Within r2SCAN, a (100)-oriented surface of CoAc₄Cl₅ (Immm, no. 71) (8.0 Å thick film) is found to have an E_surf of 0.6 J/m^2.